PrY$_3$H$_6$ in P-3m1 was studied in r²SCANh (remark: 4f moments left out; the magnetic order is undecided), where its largest atomic moment equals 0.16 μB, its magnetisation equals 0.00 T and its lead of parallel spins over the best other order equals -19 meV per magnetic atom.
Within r²SCAN, CaTaWC in Cmcm (remark: the magnetic order is undecided) is found to have a largest atomic moment of 0.07 μB, a magnetisation of 0.01 T and a size of the spin polarisation at Fermi level of 5 %.